DFT results

Formula; Space group; Case; experiment; Theory; Remark; Result
FeMn; P4/mmm; (101) surface, 15.8 Å film; -; GGA-PBEsol; doubtful; density of states within about 0.2 eV of the Fermi energy 1.390 states/eV per atom
Ba3NiTa2O9 (barium nickel tantalate); P-3m1; neutral Ta_{i}, 30-atom host supercell; -; GGA-PBEsol; doubtful: the moment doesn't fit the electron count, so bands are partly filled on this k-mesh; "total magnetic moment per cell 1.148 μ_B; maximum atom-resolved spin moment 1.326 μ_B"
C2N2Nb3Zr; P3m1; neutral H_{i}, 32-atom host supercell; -; LAK; -; density of states within about 0.4 eV of the Fermi energy 0.330 states/eV per atom
cubic tantalum carbide; -; (110) surface, d_slab = 4.7 Å; -; r²SCAN; -; "average nearest-neighbor distance ⟨dNN⟩ 2.175 angstrom; film thickness (nucleus to nucleus) 3.169 angstrom; separation of the closest pair of atoms 2.115 angstrom"
O4Sn3Zn; Pmm2; neutral Zn_{Sn} (site 2 of 2), 32-atom host supercell; -; HSE03; -; "calculated largest energy gap near the Fermi level 1.295 eV; calculated E_gap (HOMO-LUMO) 1.295 eV"
Al2Ni; P-3m1; -; -; GGA-PBE; -; density of states within about 0.4 eV of the Fermi energy 0.435 states/eV per atom
RuO2 (ruthenium dioxide); P42/mnm; (100) surface, d_slab = 6.7 Å; RuO2 (tetragonal, P42/mnm): work function 5.2 eV; GGA-PBEsol; -; workfunction 5.64 eV
AsB2GaN2; Cm; neutral Vac_{B} (2-fold site), 36-atom host supercell; -; LDA; -; "average outward displacement of the defect's nearest neighbors 0.367 angstrom; largest displacement magnitude among host-lattice atoms 0.459 angstrom"